Simulation summary

At the r2SCAN+D3(BJ) level, monoclinic Hf3SSe5 (Cm) shows an atomic volume of 25 Å³/atom. According to PET-OMAD-S (machine-learned potential), AlGaPSb (Pm) has an atomic volume of 24 Å³/atom. At the GGA-PBEsol level, tetragonal Nb2Ni (I4/mcm) shows an atomic volume of 15 Å³/atom. At the r2SCAN+SOC level, tetragonal VPtGa (I4mm) shows an atomic volume of 14 Å³/atom. According to GGA-PBEsol, trigonal SrCa2P2 (P-3m1) (remark: doubtful: it relaxed to a cell whose proportions differ from the given one's by over 8%) has an atomic volume of 28 Å³/atom. At the HSE06 level, orthorhombic BaSr2O3 (Immm) shows an atomic volume of 18 Å³/atom. At the r²SCAN level, monoclinic Sr4PBr5 (C2/m) shows an atomic volume of 36 Å³/atom. According to SevenNet-0 (machine-learned potential), orthorhombic Co3NiAu2Cu2N2 (Fmmm) has an atomic volume of 12 Å³/atom. At the r²SCAN level, monoclinic Ta2Mo2WCrN6 (Cm) shows an atomic volume of 10 Å³/atom. At the r²SCAN level, monoclinic Zr6SiGe5 (C2) shows an atomic volume of 19 Å³/atom. At the r²SCAN level, rhombohedral Ca2RhAl (R3m) shows an atomic volume of 29 Å³/atom. At the GGA-PBEsol level, orthorhombic MgHg2Te3 (Imm2) shows an atomic volume of 34 Å³/atom. According to GGA-PBEsol, monoclinic Mg3Sc2SiO8 (Cm) has an atomic volume of 11 Å³/atom. At the PET-OMat-S (machine-learned potential) level, cubic ZrTaNi4 (F-43m) shows an atomic volume of 13 Å³/atom. According to GGA-PBEsol, orthorhombic TaNiP (Pnma) has an atomic volume of 13 Å³/atom. According to r2SCAN+D3(BJ), Cu6Zn (R-3) has an atomic volume of 11 Å³/atom. According to vdW-DF-C09, monoclinic La3ScI4Br4 (Cm) has an atomic volume of 34 Å³/atom. At the PET-OMat-S (machine-learned potential) level, rhombohedral Ag5Cu3 (R3m) shows an atomic volume of 16 Å³/atom. According to r²SCAN, monoclinic WTiO4 (P2_1) has an atomic volume of 10 Å³/atom. At the GGA-PBEsol level, OsSbTe (P21/c) shows an atomic volume of 22 Å³/atom. At the HSE06 level, monoclinic TiSi3C4 (Cm) shows an atomic volume of 11 Å³/atom. According to PET-OMAD-S (machine-learned potential), monoclinic ordered In0.2Ga0.2Al0.6As (Cm) has an atomic volume of 24 Å³/atom. At the r2SCAN+D3(BJ) level, MgHgTe2 (I-42d) shows an atomic volume of 34 Å³/atom. According to PET-OMat-S (machine-learned potential), orthorhombic TaVSi (Pnma) has an atomic volume of 15 Å³/atom. At the GGA-PBEsol level, tetragonal PtAu8 (I4/mmm) shows an atomic volume of 17 Å³/atom. According to HSE06+D3, monoclinic La4H8BrCl3 (Pm) has an atomic volume of 18 Å³/atom. According to r²SCAN, cubic YNi4Cd (F-43m) has an atomic volume of 14 Å³/atom. At the HSE06 level, Cs3H2F (Immm) shows an atomic volume of 31 Å³/atom. At the MACE-MPA-0 (machine-learned potential) level, rhombohedral CaTaN2 (R-3m) shows an atomic volume of 12 Å³/atom. According to PET-OMAD-S (machine-learned potential), orthorhombic ordered YTa1.5Nb0.5Ge2 (C222) has an atomic volume of 19 Å³/atom. At the SevenNet-0 (machine-learned potential) level, monoclinic ordered Hf1.75Ti0.25CoAu (Cm) shows an atomic volume of 18 Å³/atom. At the PET-OMat-S (machine-learned potential) level, Cu4MnTe4 (I-42m) shows an atomic volume of 24 Å³/atom.